Calculated properties

compound, space group, case, functional, result
La2Ag4InGa3, "P-4m2, #115", -, HSE, density of states within about 0.4 eV of the Fermi energy 0.475 states/eV per atom
CaMg2Ir, "Cmcm, #63", "(110) surface plane, film thickness 11.7 Å", r²SCAN, nearest-neighbor distance averaged over all atoms 2.708 Å; film thickness (nucleus to nucleus) 10.50 Å; shortest interatomic distance 2.579 Å